DFT results

Compound  Method  Remark  Harmonic heat capacity (100 K) [J/(g K)]  Harmonic heat capacity (150 K) [J/(g K)]  Harmonic heat capacity (200 K) [J/(g K)]  Harmonic heat capacity (250 K) [J/(g K)]  Harmonic heat capacity (300 K) [J/(g K)]  Harmonic heat capacity (400 K) [J/(g K)]
amorphous BN:H (68 at.% B, 5 at.% N and 27 at.% H, mass density 1.881 g cm⁻³)  r²SCAN+rVV10  a learned potential made the glass; the alloy has partly unmixed  0.189  0.418  0.690  0.966  1.22  1.63